| formula | symmetry | theory | atomic volume [Å3/atom] |
|---|---|---|---|
| CaO<sub>2</sub> | Immm | PET-MAD-S 1.6 (machine-learned potential) | 12.7 |